| compound | symmetry | functional | result |
|---|---|---|---|
| Cu₃ZnCr₄O₁₂ | Im-3, #204 | r2SCAN+U | nearest-neighbour Cu–O distance 1.87 Å; nearest-neighbour Cr–O distance 1.93 Å; nearest-neighbour Zn–O distance 2.54 Å |
| MgAg₅Au₅ | P-1, #2 | r2SCAN | (ρλ)_max (worst transport axis) 17.7 ×10⁻¹⁶ Ω m² |